First-principles data

Within PBEsol, GdCo3B2 (space group P6/mmm) (+3% uniaxial strain along [0001], other dimensions held) (remark: doubtful) is found to have an energy relative to the unstrained cell of 9.331 meV/atom.

A sheet of SnSSe was studied in r2SCAN, where its electron affinity equals 5.3 eV.

Within r2SCAN, Sr2ZrTiO6 (space group I4/m) (-0.5% uniaxial strain along [001]) is found to have a mean transverse strain of 0.145 %.

TaCuS2 (space group P63mc) (-1.5% biaxial strain in the (0001) plane) was studied in PBE, where its density of states within about 0.2 eV of the Fermi level equals 0.037 states/eV per atom, its energy relative to the unstrained cell equals 4.825 meV/atom and its mean in-plane stress, positive in tension equals -3.039 GPa.